r²SCAN+U predicts that CaFe$_3$Ti$_4$O$_{12}$ (space group #204) has a bulk modulus of 217 GPa.

r²SCAN gives Mg$_5$Cu$_{12}$Al$_{12}$ (space group #217) a net magnetic moment of 0.0 μB per atom.

PBE0 predicts that ThHf$_2$O$_6$ (space group #12) (remark: without LO-TO splitting) has a highest zone-center phonon frequency of 735 cm⁻¹.

r²SCAN+rVV10 gives SiS$_2$F$_{12}$ (space group #148) a volume of 13 Å³ per atom.